DFT results

According to r2SCAN+rVV10, C14H30N2O14 (No. 2) has an elastic stiffness constant C24 of 0.4 GPa, an elastic stiffness constant C25 of 1.0 GPa, an elastic stiffness constant C26 of 0.6 GPa, an elastic stiffness constant C34 of -0.7 GPa, an elastic stiffness constant C35 of 1.3 GPa and an elastic stiffness constant C36 of -1.1 GPa.
According to r2SCAN, GaMg2As (No. 8) has an unscreened free-carrier plasma energy ħω_p of 2.22 eV, a smallest principal Drude plasma energy ħω_p of 1.29 eV, a lowest-energy plasmon of 14.12 eV, a percentage of solar radiation absorbed by an opaque slab of 59 %, a light transmittance τ_v of a 10 nm layer of 33 % and a width of the energy range where the principal components of Re ε differ in sign of 0.07 eV.
According to r2SCAN+rVV10, RbLiPuTe3 (Cmcm) has an E_f of -1.2 eV atom⁻¹.
According to r2SCAN, Sr2Mo3As3 (P-6m2) has a shortest Mo–Mo distance of 2.65 Å, a shortest Mo–As distance of 2.71 Å and a shortest Sr–As distance of 3.04 Å.
At the r2SCAN level, ZnCu3La3 (No. 63) shows a mean atoms-in-molecules (AIM) charge on La of 1.10 e, a mean atoms-in-molecules (AIM) charge on Cu of -0.88 e and a mean atoms-in-molecules (AIM) charge on Zn of -0.66 e.
At the r2SCAN level, Al5PdCo2Hf2 (No. 127) shows an unscreened free-carrier plasma energy ħω_p of 3.16 eV, a lowest-energy plasmon of 17.09 eV, a localised surface plasmon Q factor (−ε_1/ε_2) for 633 nm light of 0.20, a percentage of solar radiation absorbed by an opaque slab of 41 %, a light transmittance τ_v of a 10 nm layer of 25 % and a width of the energy range where the principal components of Re ε differ in sign of 0.00 eV.
At the HSE06 level, WErO4Cl (No. 12) (remark: 4f levels left out) shows a calculated direct band gap of 4.84 eV, a calculated band gap including spin-orbit coupling of 4.41 eV and a calculated smallest direct gap including spin–orbit coupling (SOC) of 4.78 eV.
According to r2SCAN, YAuO (P4/nmm) has a DOS(E_F) of 0.048 per eV per atom.
At the r2SCAN level, SnAuCu3 (No. 198) shows a shortest Cu–Cu distance of 2.50 Å, a shortest Cu–Sn distance of 2.66 Å and a shortest Cu–Au distance of 2.74 Å.
At the r2SCAN level, NaBi(CO3)2 (C2/c) shows a m_e* of 2.70 m0.
According to r2SCAN shifted to the HSE06 gap, BiAc2LiO6 (No. 14) has a direct-transition absorption onset at α = 1 × 10⁴ cm⁻¹ of 3.89 eV, a calculated absorption onset energy minus bandgap of 0.25 eV, a direct-transition absorption onset at α = 10 × 10⁴ cm⁻¹ of 4.05 eV, a coefficient of direct absorption for 589 nm light of 0.00 per μm and a maximum theoretical PV efficiency for a 0.5-micrometer-thick absorber (direct absorption only) of 0.1 %.
According to r2SCAN+U shifted to the HSE06 gap, RbMnP3O9 (Pnma) has an index of refraction along a at a wavelength of 589 nm of 1.57, a refractive index n along [010] at λ = 589 nm of 1.54 and a c-axis refractive index at 589 nm of 1.56.